First-principles data

We ran r2SCAN+rVV10 on LiSnBr3 (space group Cm, no. 8) and found that its net magnetic moment μ is 0.00 μB per atom.

We ran r2SCAN meta-GGA on RhIrAl2 (space group P4/mmm, no. 123) and found that its net magnetic moment μ is 0.00 μB per atom.

We ran r2SCAN meta-GGA on antifluorite Ir2P and found that its density is 16.16 g/cm3, its E_hull (compound itself excluded from the hull) is -61 meV atom⁻¹, its cohesive energy is 6.35 eV/atom and its DOS(E_F) is 0.25 per eV per atom. When it is measured, the density is 16.163 g/cm³ (x-ray).

We ran r2SCAN meta-GGA on ordered Sr1.5Ca1.5PCl3 (space group I213, no. 199) and found that its volume per atom is 28.7 Å³ per atom.

When Ac4MgAlSi6 (space group P63/mmc, no. 194) is calculated with time-dependent r2SCAN, the position of the main maximum of −Im(1/ε) in TD-DFT is 13.8 eV.

We ran r2SCAN meta-GGA on chalcopyrite CuGaTe2 and found that its density is 5.90 g/cm3, its E_hull (compound itself excluded from the hull) is -36 meV atom⁻¹ and its cohesive energy is 3.16 eV/atom. Measurements on it find a density of 5.95 g/cm³ (chalcopyrite, 298 K) and a cohesive energy of 3.239 eV per atom (heat of atomization).

When Ti2InC MAX phase is calculated with r2SCAN with the coupling to phonons, the γ (r2SCAN) is 2.97 mJ/(mol K²).

When AgAlH4 (space group I-4, no. 82) is calculated with r2SCAN meta-GGA, the net magnetic moment μ is 0.00 μB per atom.

We ran r2SCAN meta-GGA on RbTaF6 (space group R-3, no. 148) and found that its volume per atom is 16.2 Å³ per atom.

We ran HSE06 hybrid DFT on KMgPO4 (space group Pna21, no. 33) and found that its theoretical E_g is 6.43 eV.

When Sr(N3)2 (space group Fddd, no. 70) is calculated with HSE06 hybrid DFT, the theoretical smallest direct gap is 5.00 eV.

We ran r2SCAN meta-GGA on Heusler Cu2HfAl (space group Fm-3m) and found that its density is 9.45 g/cm3, its E_hull (compound itself excluded from the hull) is 13 meV atom⁻¹, its cohesive energy is 4.79 eV/atom and its DOS(E_F) is 0.28 per eV per atom.